Within harmonic transition-state theory on r2SCAN+rVV10//rev-vdW-DF2, the elementary reaction TiF4(ads) + SiI3(ads) → TiF3(ads) + SiFI3(ads) on the Si/Ti-terminated (131) surface of C54-TiSi2 in the a < b < c setting (remark: the same calculation in rev-vdW-DF2 missed its lab check on barriers; only an estimate, as no saddle converged) is found to have a 200 °C forward rate constant per site at unit coverages, log10(k/s⁻¹) of -4.8, a 300 °C forward rate constant per site at unit coverages, log10(k/s⁻¹) of -1.8 and a 400 °C forward rate constant per site at unit coverages, log10(k/s⁻¹) of 0.3.

the reaction Al(N(CH3)2)(dmap)* → Al(N(CH3)2)* + dmap* on Al/Cu-terminated η2-CuAl(001) (axes b < c < a) (dmap: 1-dimethylamino-2-propoxide) was studied in harmonic transition-state theory on rev-vdW-DF2 (remark: this method missed its lab check on barriers), where its log₁₀ of the forward rate constant kf (s⁻¹) at 200 °C equals -5.0, its log₁₀ of the forward rate constant kf (s⁻¹) at 300 °C equals -1.6, its log₁₀ of the forward rate constant kf (s⁻¹) at 400 °C equals 0.8 and its common logarithm of the rate constant of the back reaction in s⁻¹ per site, at 300 °C and unit coverages equals 1.3.

the reaction CHCHCH* → C2H2* + CH* on Co(0001) was studied in harmonic transition-state theory on optB88-vdW//rev-vdW-DF2 (remark: the same calculation in rev-vdW-DF2 missed its lab check on barriers; the saddle has no imaginary mode on a rigid slab; DFT didn't follow the whole path), where its log₁₀ of the forward rate constant kf (s⁻¹) at 200 °C equals 5.9, its log₁₀ of the forward rate constant kf (s⁻¹) at 300 °C equals 7.2, its log₁₀ of the forward rate constant kf (s⁻¹) at 400 °C equals 8.1 and its common logarithm of the rate constant of the back reaction in s⁻¹ per site, at 300 °C and unit coverages equals 4.1.

the reaction CH3OH* → CH3* + OH* on Ir(111) precovered with 3.1 acac per nm² (1.61 nm² cell, acac: acetylacetonate) was studied in harmonic transition-state theory on optB88-vdW//rev-vdW-DF2 (remark: the same calculation in rev-vdW-DF2 missed its lab check on clean surfaces' barriers; the layer has a lower arrangement that the search missed; the search may have missed a lower arrangement of the layer; only an estimate, as no saddle converged), where its log₁₀ of the forward rate constant kf (s⁻¹) at 200 °C equals -5.9, its log₁₀ of the forward rate constant kf (s⁻¹) at 300 °C equals -3.0, its log₁₀ of the forward rate constant kf (s⁻¹) at 400 °C equals -0.9 and its log10 of the reactive sticking probability at 300 °C, assuming no blocking by the layer equals -14.6.

the reaction Ir(C2H4)2(Cp)* → Ir(C2H4)2* + (Cp)* on Si-terminated IrSi(011) (axes b < a < c) was studied in harmonic transition-state theory on rev-vdW-DF2 (remark: this method missed its lab check on barriers; the barrier may be far too high, as the path may not begin at the reactant's lowest pose; DFT didn't follow the whole path), where its log₁₀ of the forward rate constant kf (s⁻¹) at 200 °C equals 5.2, its log₁₀ of the forward rate constant kf (s⁻¹) at 300 °C equals 6.8, its log₁₀ of the forward rate constant kf (s⁻¹) at 400 °C equals 7.9, its common logarithm of the rate constant of the back reaction in s⁻¹ per site, at 300 °C and unit coverages equals -5.9 and its log10 of the reactive sticking coefficient at 300 °C equals 0.0.

the reaction SiH3Cl* → SiH3* + Cl* on Co/Si-terminated CoSi(100) precovered with 8.5 Cl per nm² (1.17 nm² cell) was studied in harmonic transition-state theory on rev-vdW-DF2 (remark: this method missed its lab check on clean surfaces' barriers; the surface itself rearranges; an adsorbed state may be short-lived; the saddle has no imaginary mode on a rigid slab; the layer rearranges into a higher form than its reference, and a lower one may exist), where its log₁₀ of the forward rate constant kf (s⁻¹) at 200 °C equals -24.4, its log₁₀ of the forward rate constant kf (s⁻¹) at 300 °C equals -18.4 and its log₁₀ of the forward rate constant kf (s⁻¹) at 400 °C equals -14.2.

the reaction Sc(cyclo[C(CH2)CHCHCHCH])(MeCp)* → Sc(MeCp)* + cyclo[C(CH2)CHCHCHCH]* on Sc/Si-terminated ScSi(010) (axes c < a < b) was studied in harmonic transition-state theory on RPBE//rev-vdW-DF2 (remark: DFT didn't follow the whole path), where its log₁₀ of the forward rate constant kf (s⁻¹) at 200 °C equals -0.7, its log₁₀ of the forward rate constant kf (s⁻¹) at 300 °C equals 1.8, its log₁₀ of the forward rate constant kf (s⁻¹) at 400 °C equals 3.6 and its common logarithm of the rate constant of the back reaction in s⁻¹ per site, at 300 °C and unit coverages equals 4.7.

Within harmonic transition-state theory on rev-vdW-DF2, the loss of one H atom from adsorbed HCOOH to the Ru(0001) surface, leaving HCOO* and H*, at a CH2CHCHCH2 precoverage of 2.0 per nm² (surface cell area 1.02 nm²) (remark: this method missed its lab check on clean surfaces' barriers) is found to have a log₁₀ of the forward rate constant kf (s⁻¹) at 200 °C of 13.0, a log₁₀ of the forward rate constant kf (s⁻¹) at 300 °C of 13.1, a log₁₀ of the forward rate constant kf (s⁻¹) at 400 °C of 13.1 and a common logarithm of the rate constant of the back reaction in s⁻¹ per site, at 300 °C and unit coverages of 4.0.

Within harmonic transition-state theory on optB88-vdW//rev-vdW-DF2, the reaction HI* → H* + I* on Ru/Si-terminated CsCl-type RuSi(110) precovered with 5.1 I per nm² (surface cell area 0.97 nm²) (remark: the same calculation in rev-vdW-DF2 missed its lab check on clean surfaces' barriers) is found to have a log₁₀ of the forward rate constant kf (s⁻¹) at 200 °C of 10.9, a log₁₀ of the forward rate constant kf (s⁻¹) at 300 °C of 11.3 and a log₁₀ of the forward rate constant kf (s⁻¹) at 400 °C of 11.5.

the reaction C2H6* → 2 CH3* on Mo/Si-terminated tetragonal MoSi2(110) was studied in harmonic transition-state theory on rev-vdW-DF2 (remark: this method missed its lab check on barriers), where its log₁₀ of the forward rate constant kf (s⁻¹) at 200 °C equals -14.9, its log₁₀ of the forward rate constant kf (s⁻¹) at 300 °C equals -10.2, its log₁₀ of the forward rate constant kf (s⁻¹) at 400 °C equals -6.9, its common logarithm of the rate constant of the back reaction in s⁻¹ per site, at 300 °C and unit coverages equals -5.3 and its log10 of the reactive sticking coefficient at 300 °C equals -21.9.

Within harmonic transition-state theory on r2SCAN+rVV10//rev-vdW-DF2, the reaction HfCpCl* → Hf(Cp)* + Cl* on Hf/N-terminated HfN(100) (remark: the same calculation in rev-vdW-DF2 missed its lab check on barriers) is found to have a log₁₀ of the forward rate constant kf (s⁻¹) at 200 °C of 0.7, a log₁₀ of the forward rate constant kf (s⁻¹) at 300 °C of 2.9, a log₁₀ of the forward rate constant kf (s⁻¹) at 400 °C of 4.4 and a common logarithm of the rate constant of the back reaction in s⁻¹ per site, at 300 °C and unit coverages of 7.7.

the reaction between surface-bound Ta(CH3O)5(NH2) and one hydrogen adatom to give Ta(CH3O)4(NH2) and CH3OH, both adsorbed, on the N-terminated (10-11) face of epsilon-phase TaN was studied in harmonic transition-state theory on optB88-vdW//rev-vdW-DF2 (remark: the same calculation in rev-vdW-DF2 missed its lab check on barriers), where its 200 °C forward rate constant per site at unit coverages, log10(k/s⁻¹) equals -5.0, its 300 °C forward rate constant per site at unit coverages, log10(k/s⁻¹) equals -1.5 and its 400 °C forward rate constant per site at unit coverages, log10(k/s⁻¹) equals 1.0.

the reaction SiHCl3* → SiCl3* + H* on Si-terminated MnP-type RhSi(011) (axes b < a < c) precovered with 3.8 PF3 per nm² (surface cell area 1.58 nm²) was studied in harmonic transition-state theory on optB88-vdW//rev-vdW-DF2 (remark: the same calculation in rev-vdW-DF2 missed its lab check on clean surfaces' barriers; may be too fast, as any rise to the separated fragments isn't counted), where its log₁₀ of the forward rate constant kf (s⁻¹) at 200 °C equals 7.4, its log₁₀ of the forward rate constant kf (s⁻¹) at 300 °C equals 8.1, its log₁₀ of the forward rate constant kf (s⁻¹) at 400 °C equals 8.6 and its log10 of the reactive sticking probability at 300 °C, assuming no blocking by the layer equals -3.3.

Within harmonic transition-state theory on RPBE//rev-vdW-DF2, the elementary step AlH(CH3)2Cl* → Al(CH3)2Cl* + H* at the Al/Ru-terminated (110) surface of RuAl (remark: the saddle is mainly another motion than the bond's breaking; further bonds break past the saddle) is found to have a log₁₀ of the forward rate constant kf (s⁻¹) at 200 °C of 12.7, a log₁₀ of the forward rate constant kf (s⁻¹) at 300 °C of 12.7, a log₁₀ of the forward rate constant kf (s⁻¹) at 400 °C of 12.7 and a common logarithm of the rate constant of the back reaction in s⁻¹ per site, at 300 °C and unit coverages of 7.2.

Within harmonic transition-state theory on RPBE//rev-vdW-DF2, the reaction Ti(CH3CH(CH3)O)4* + H* → Ti(CH3CH(CH3)O)3* + CH3CH(CH3)OH* on Si/Ti-terminated Ti5Si3(0001) (remark: the program warned about an electronic state; the saddle is only one stage's, and another may be higher; a much lower path may exist; DFT didn't follow the whole path) is found to have a 200 °C forward rate constant per site at unit coverages, log10(k/s⁻¹) of -17.5, a 300 °C forward rate constant per site at unit coverages, log10(k/s⁻¹) of -12.1, a 400 °C forward rate constant per site at unit coverages, log10(k/s⁻¹) of -8.4 and a common logarithm of the rate constant of the back reaction in s⁻¹ per site, at 300 °C and unit coverages of -3.5.

CH2CH2I(ads) → CH2CHI(ads) + H(ads) on the Pt(111) surface was studied in harmonic transition-state theory on optB88-vdW//rev-vdW-DF2 (remark: the same calculation in rev-vdW-DF2 missed its lab check on barriers), where its log₁₀ of the forward rate constant kf (s⁻¹) at 200 °C equals 2.7, its log₁₀ of the forward rate constant kf (s⁻¹) at 300 °C equals 4.5, its log₁₀ of the forward rate constant kf (s⁻¹) at 400 °C equals 5.8 and its common logarithm of the rate constant of the back reaction in s⁻¹ per site, at 300 °C and unit coverages equals 2.3.